HfTiFe$_3$Sb$_2$ (Cm), Cm order | MACE-MPA-0 (machine-learned potential) | average volume per atom 15.6 A^3/atom
Sr$_4$Cr$_2$C (I4$_1$/amd) | r²SCAN (remark: not the ground state) | average volume per atom 33.7 A^3/atom
ZrTi$_2$PdSi$_4$ (Pm) | PET-OMAD-S (machine-learned potential) | average volume per atom 15.2 A^3/atom
Nb$_5$W$_4$Co (P4/mmm) | PBEsol (remark: not the ground state; doubtful) | average volume per atom 16.0 A^3/atom
SrAg$_2$S$_2$ (I4$_1$/amd), +0.75% uniaxial strain along [100] | r²SCAN | average volume per atom 24.0 A^3/atom
CoN (cobalt mononitride) (P6$_3$mc) | MACE-MPA-0 (machine-learned potential) | average volume per atom 9.6 A^3/atom
HfTaNb$_4$B$_8$ (C2/m), +1.5% biaxial strain in the (001) plane | PBEsol | average volume per atom 10.7 A^3/atom
Cs$_2$MnF$_4$ (cesium tetrafluoromanganate(II)) (Fmmm) | PBEsol | average volume per atom 19.4 A^3/atom
YScAl$_6$ (P4/mmm) | r²SCAN | average volume per atom 18.1 A^3/atom
KCdCO$_3$H (P$\bar{6}$m2) | LDA | average volume per atom 12.7 A^3/atom
CsRbLiSb (P2$_1$/m) | PET-MAD-S 1.6+D3(BJ) (machine-learned potential) | average volume per atom 39.9 A^3/atom
Pt$_6$Ag$_2$Zn (Fmmm), +1.2% biaxial strain in the (001) plane | PBEsol | average volume per atom 15.2 A^3/atom
Ir$_4$AgCu (Amm2), +1.2% uniaxial strain along [010] | r²SCAN | average volume per atom 14.4 A^3/atom
Pb$_2$SiC (R3m) | r²SCAN | average volume per atom 21.8 A^3/atom
Nb$_8$Ag (I4/mmm) | GFN1-xTB (tight binding) | average volume per atom 18.1 A^3/atom
CsGeH (P2$_1$/m) | r²SCAN | average volume per atom 28.3 A^3/atom